First-principles data

Crystal  Space group  Theory  Remark  Energy of mixing ΔE$_{mix}$ (reference states: LiInTa$_2$N$_4$ and LiInNb$_2$N$_4$, both in space group I$\bar{4}$m2) [meV per atom]
LiInTaNbN$_4$  F222, no. 22  PBE  doubtful: it includes the strain energy of another functional's geometry  -6.853
Li2In2TaNb3N8  C222  PBE  doubtful: it includes the strain energy of another functional's geometry  -15.27